DFT results

HSE06 on r2SCAN geometries gives an O atom (bonded to 2 In and 1 Ga; 2.78 Å from the defect) at interstitial H (charge -1; as H on metal; nearest metals Ga at 1.6 Å, In at 2.1 Å, In at 2.7 Å, Zn at 3.3 Å and In at 3.4 Å) in InGaZnO4 (amorphous) (remark: such values missed their lab check; a learned potential made the glass; usually not the lowest form at this charge) a C_Q(¹⁷O) of 4.57 MHz.
DFT-r2SCAN gives an O atom (bonded to 4 In; 2.65 Å from the defect) at an O vacancy holding one H (charge +1; as H on metal; the missing O was bonded to 4 In; nearest metals In at 2.0 Å, In at 2.1 Å, In at 2.4 Å, In at 2.4 Å and In at 3.7 Å) in In2O3 (amorphous) (remark: such values missed their lab check; a learned potential made the glass) a C_Q(¹⁷O) of 1.31 MHz and a η (EFG) of 0.76.
DFT-r2SCAN predicts that an O atom (bonded to 2 In, 1 Ga and 1 Zn at 1.86 to 2.30 Å) in amorphous phase of In-Ga-Zn-O with 2:3:1 cation stoichiometry (quenched, defect-free, sample ID 1) (remark: such values missed their lab check; a learned potential made the glass) has a C_Q(¹⁷O) of -1.27 MHz and a η (EFG) of 0.47.
LAK on r2SCAN geometries predicts that an O atom (bonded to 3 Zn at 1.83 to 1.96 Å) in amorphous phase of In-Ga-Zn-O with 1:3:6 cation stoichiometry (quenched, defect-free, sample ID 1) (remark: such values missed their lab check; a learned potential made the glass) has a C_Q(¹⁷O) of 4.12 MHz.
HSE06 on r2SCAN geometries predicts that an O atom (neighbours Ga at 1.84 Å (which has 4 O), Ga at 2.10 Å (5 O), In at 2.26 Å (5 O), In at 2.43 Å (6 O); 3.83 Å from the defect) at an O vacancy holding one H (charge +1; as H on metal; the missing O was bonded to 2 In and 1 Zn; nearest metals In at 1.9 Å, Zn at 2.3 Å, In at 2.6 Å, Ga at 2.9 Å and Ga at 3.3 Å) in amorphous phase of In-Ga-Zn-O with 3:2:1 cation stoichiometry (remark: such values missed their lab check; a learned potential made the glass; includes a lasting rearrangement of the glass) has a C_Q(¹⁷O) of 1.66 MHz and a η (EFG) of 0.61.
HSE06 on r2SCAN geometries predicts that an O atom (bonded to 2 In, 1 Ga and 1 Zn; 3.59 Å from the defect) at interstitial H (charge +1; as a hydroxyl; nearest metals In at 2.6 Å, In at 2.7 Å, In at 2.8 Å, Ga at 2.8 Å and In at 3.0 Å) in amorphous phase of In-Ga-Zn-O with 3:1:1 cation stoichiometry (remark: such values missed their lab check; a learned potential made the glass) has a C_Q(¹⁷O) of 1.86 MHz.
r2SCAN with semicore states gives an O atom (bonded to 1 In, 2 Ga and 1 Zn at 1.89 to 2.36 Å) in amorphous phase of In-Ga-Zn-O with 1:3:2 cation stoichiometry (quenched, defect-free, sample ID 2) (remark: such values missed their lab check; a learned potential made the glass) a C_Q(¹⁷O) of 3.80 MHz.
LAK on r2SCAN geometries gives an O atom (bonded to 1 In, 1 Ga and 2 Zn at 1.89 to 2.11 Å) in amorphous In-Ga-Zn oxide (In:Ga:Zn = 1:2:1) (defect-free, quenched sample 1) (remark: such values missed their lab check; a learned potential made the glass) a C_Q(¹⁷O) of 1.58 MHz.
HSE06 on r2SCAN geometries gives an O atom (bonded to 2 In and 2 Zn; 3.60 Å from the defect) at interstitial H (charge -1; as H on metal; nearest metals Zn at 1.7 Å, Zn at 1.8 Å, Zn at 1.9 Å, In at 3.3 Å and In at 3.3 Å) in amorphous phase of In-Ga-Zn-O with 5:1:3 cation stoichiometry (remark: such values missed their lab check; a learned potential made the glass; usually not the lowest form at this charge) a C_Q(¹⁷O) of -2.06 MHz.
LAK on r2SCAN geometries gives an O atom (bonded to 1 In and 2 Ga; 3.91 Å from the defect) at interstitial H (charge +1; as a hydroxyl; nearest metals Ga at 2.5 Å, Zn at 2.5 Å, In at 3.0 Å, Ga at 3.4 Å and In at 3.4 Å) in amorphous phase of In-Ga-Zn-O with 1:4:1 cation stoichiometry (remark: such values missed their lab check; a learned potential made the glass) a C_Q(¹⁷O) of 5.65 MHz.
LAK on r2SCAN geometries gives an O atom (bonded to 1 In, 2 Ga and 1 Zn at 1.87 to 2.30 Å) in amorphous phase of In-Ga-Zn-O with 2:2:1 cation stoichiometry (quenched, defect-free, sample ID 3) (remark: such values missed their lab check; a learned potential made the glass) a C_Q(¹⁷O) of -2.53 MHz.
LAK on r2SCAN geometries predicts that an O atom (bonded to 2 In and 1 Ga; 3.75 Å from the defect) at interstitial H (charge +1; as a hydroxyl; nearest metals Zn at 2.5 Å, Zn at 2.5 Å, In at 2.7 Å, Zn at 2.7 Å and In at 3.0 Å) in amorphous In-Ga-Zn oxide (In:Ga:Zn = 2:1:3) (remark: such values missed their lab check; a learned potential made the glass) has a C_Q(¹⁷O) of 3.91 MHz.
HSE06 on r2SCAN geometries gives an O atom (bonded to 2 In and 1 Ga; 3.94 Å from the defect) at interstitial H (charge +1; as a hydroxyl; nearest metals Ga at 2.4 Å, In at 2.5 Å, Ga at 2.6 Å, In at 2.7 Å and Ga at 2.8 Å) in amorphous ternary oxide containing indium and gallium in a mole ratio of 1 to 2 (remark: such values missed their lab check; a learned potential made the glass) a C_Q(¹⁷O) of 5.88 MHz.
r2SCAN with semicore states predicts that an O atom (bonded to 4 In at 2.14 to 2.28 Å) (the highest in coupling of 3 such) in amorphous In-Zn oxide (In:Zn = 2:1) (defect-free, quenched sample 1) (remark: such values missed their lab check; a learned potential made the glass) has a C_Q(¹⁷O) of 3.02 MHz.
DFT-r2SCAN predicts that an O atom (bonded to 2 Ga and 1 Zn; 2.76 Å from the defect) at an O vacancy (charge +2; the missing O was bonded to 2 Ga and 1 Zn; nearest metals Zn at 2.6 Å, Ga at 2.9 Å, Ga at 3.0 Å, Ga at 3.1 Å and Ga at 3.2 Å) in amorphous Ga-Zn oxide (Ga:Zn = 2:1) (remark: such values missed their lab check; a learned potential made the glass) has a C_Q(¹⁷O) of -6.42 MHz and a η (EFG) of 0.65.
DFT-r2SCAN predicts that an O atom (bonded to 1 Ga and 3 Zn; 3.24 Å from the defect) at an O vacancy (charge 0; the missing O was bonded to 1 In, 1 Ga and 2 Zn; nearest metals Ga at 1.6 Å, Zn at 1.7 Å, In at 2.4 Å, Zn at 2.6 Å and Zn at 3.3 Å) in amorphous phase of In-Ga-Zn-O with 1:1:4 cation stoichiometry (remark: such values missed their lab check; a learned potential made the glass) has a C_Q(¹⁷O) of -2.36 MHz and a η (EFG) of 0.70.
DFT-r2SCAN predicts that an O atom (bonded to 1 In and 3 Zn; 3.73 Å from the defect) at an O vacancy holding two H (charge 0; as two H on metals; the missing O was bonded to 3 In and 1 Zn; nearest metals In at 2.1 Å, Zn at 2.1 Å, In at 2.2 Å, In at 2.6 Å and Zn at 2.9 Å) in amorphous ternary oxide containing indium and zinc in a mole ratio of 1 to 3 (remark: such values missed their lab check; a learned potential made the glass) has a C_Q(¹⁷O) of -3.25 MHz and a η (EFG) of 0.62.
DFT-r2SCAN predicts that an O atom (bonded to 1 In and 2 Ga at 1.86 to 2.11 Å) in amorphous phase of In-Ga-Zn-O with 3:1:2 cation stoichiometry (quenched, defect-free, sample ID 1) (remark: such values missed their lab check; a learned potential made the glass) has a C_Q(¹⁷O) of 5.40 MHz and a η (EFG) of 0.13.
LAK on r2SCAN geometries predicts that an O atom (bonded to 1 Ga and 3 Zn; 3.42 Å from the defect) at interstitial H (charge +1; as a hydroxyl; nearest metals Zn at 2.3 Å, Zn at 2.4 Å, Ga at 2.5 Å, Zn at 2.5 Å and Zn at 2.6 Å) in amorphous ternary oxide containing gallium and zinc in a mole ratio of 1 to 2 (remark: such values missed their lab check; a learned potential made the glass; the sign means little, as η is near 1) has a C_Q(¹⁷O) of -2.00 MHz.
LAK on r2SCAN geometries predicts that an O atom (bonded to 1 In, 1 Ga and 2 Zn at 1.91 to 2.22 Å) in amorphous phase of In-Ga-Zn-O with 5:1:6 cation stoichiometry (quenched, defect-free, sample ID 1) (remark: such values missed their lab check; a learned potential made the glass) has a C_Q(¹⁷O) of 1.85 MHz.
DFT-r2SCAN predicts that an O atom (bonded to 3 In and 1 Zn; 3.27 Å from the defect) at an O vacancy holding two H (charge +2; as one H on metal and a hydroxyl; the missing O was bonded to 2 In, 1 Ga and 1 Zn; nearest metals In at 2.1 Å, Zn at 2.2 Å, In at 2.2 Å, Ga at 2.4 Å and Ga at 3.7 Å) in amorphous phase of In-Ga-Zn-O with 10:1:1 cation stoichiometry (remark: such values missed their lab check; a learned potential made the glass) has a C_Q(¹⁷O) of -1.72 MHz and a η (EFG) of 0.22.
HSE06 on r2SCAN geometries gives an O atom (bonded to 1 In and 2 Zn at 1.94 to 2.04 Å) in amorphous phase of In-Ga-Zn-O with 1:1:2 cation stoichiometry (quenched, defect-free, sample ID 1) (remark: such values missed their lab check; a learned potential made the glass; the sign means little, as η is near 1) a C_Q(¹⁷O) of -5.13 MHz.